DFT results

PbSnSTe (space group P-1), neutral S-on-Sn antisite, 32-atom cell; DFT (PBEsol); theoretical energy gap between occupied and unoccupied states 0.060 eV
Pb2SnSTe2 (space group P-3m1), Se on the S site (Se_S), 1 of 4 replaced; HISS+SOC; theoretical energy gap between occupied and unoccupied states 0.053 eV
filled skutterudite ThRu4P12, neutral P-on-Ru antisite (P_Ru), 34-atom simulation cell; DFT (PBEsol); theoretical energy gap between occupied and unoccupied states 0.000 eV
AgCrTiS4 (space group P2), neutral vacant S site (Va_S) (next to 2 Ag, 1 Cr and 2 Ti), 28-atom simulation cell; GAM; theoretical energy gap between occupied and unoccupied states 0.081 eV